When GaAlN2 (space group Pmmn) is calculated with r²SCAN, the average volume per atom is 8.8 Å³ per atom.